hexagonal Co (cobalt metal) (No. 194), brittle cleavage along a (0001) sheet of Ga solutes occupying Co lattice sites, 1 Ga per 4 primitive in-plane unit cells (planar density 4.78 × 10¹⁴ cm⁻²), electrically neutral cell, fracture plane between layers initially 1.98 Å apart; DFT (PBEsol) (remark: this method missed its lab check); change in relaxed ideal work of fracture per Ga atom (energy at the new surface minus that in the bulk, negative if embrittling): -0.95 eV; relative change in relaxed cleavage energy compared with the pristine crystal: -14.4 %
hexagonal AlN (aluminium nitride) (No. 186), brittle cleavage along a (101̄0) sheet of Ga solutes occupying Al lattice sites, WZ phase, Ga coverage of the plane 1.62 nm⁻² = 1 per 4 primitive surface cells, cell charge q = 0, interlayer distance at the cut 1.79 Å, both surfaces Al–N terminated; r2SCAN+rVV10 on r2SCAN geometries (remark: not checked against measurements; may depend on the slab's thickness); change in relaxed ideal work of fracture per Ga atom (energy at the new surface minus that in the bulk, negative if embrittling): -0.31 eV; relative change in relaxed cleavage energy compared with the pristine crystal: -1.5 %; relaxed cleavage energy (sum over both faces): 5.16 J/m^2